An N atom (in C12H30HfN3; bonded to 2 C and Hf) of the adsorbed product of the step O-H* + Hf(NEt2)4 → O-Hf(NEt2)3* + HNEt2 on OH-terminated m-HfO2(-111) (terminal OH: 2.3 nm⁻², bridging OH: 2.3 nm⁻²) (adsorbate coverage of 0.76 per nm²) was studied in r²SCAN ΔSCF on r²SCAN+rVV10 geometries (remark: its lab check passed, but had no case like this; the product may have lower forms), where its N 1s core-electron binding energy (CEBE) from the adsorbate-free substrate's vacuum level on a scale anchored to one measured line equals 402.39 eV.